DFT results

[LDA] Ca2In3MnS8 (space group R-3m) (remark: doubtful): mean atomic volume = 22 Å3/atom